First-principles data

r2SCAN run on Fr2K2OBr2 (I4/mmm, #139), on the lattice of Fr2K2OI2 finished: lowest optical phonon at the zone centre (negative if imaginary) = 26.99 cm⁻¹, mean electronic relative permittivity = 2.691, long-wavelength refractive index (mean over directions) = 1.641
evGW0@r²SCAN run on ZnHgC4N4Se3S (P1, #1) finished: calculated band gap = 4.47 eV
LAK run on HfVW (P3m1, #156) finished: density of states within about 0.2 eV of the Fermi level = 0.968 states/eV per atom, mean Fermi velocity = 2.955 10⁵ m/s
PET-MAD-S 1.6 (machine-learned potential) run on RuPt2AuAl2 (P-4m2, #115) finished: formation energy = -0.26 eV per atom